compound; system; theory; remark; result
α-cristobalite SiO2(101) surface with 4.9 single silanol groups per nm²; "band of the O-H stretch of OH bonded to Si (the higher in wavenumber of 2 such; one mode per cell) at the reacting site after the step O-Hf(C5H5)(NMe2)2* → O-HfH(C5H5)(NMe2)* + MeN=CH2 (earlier: HfCp(NMe2)3 binds at O-H and loses NMe2 as HNMe2), lateral cell size 1.6 nm²"; rev-vdW-DF2; "such values missed their lab check in r2SCAN+rVV10; the product may have lower forms"; harmonic wavenumber 3419 cm-1
amorphous InGaZnO4 (cooled at 3 K/ps); "Zn atom (bonded to 4 O; to 5 O without the defect; 3.64 Å from the defect) at interstitial H (charge -1; as a hydroxyl; nearest metals Ga at 2.6 Å, Ga at 2.6 Å, Zn at 3.1 Å, Zn at 3.1 Å and Zn at 3.2 Å)"; LAK on r2SCAN geometries; "such values missed their lab check; a learned potential made the glass; metals trap two of the electrons, and in HSE06 such forms are almost never as stable as charge +1; includes a lasting rearrangement of the glass"; quadrupole coupling C_Q of ⁶⁷Zn 33.6 MHz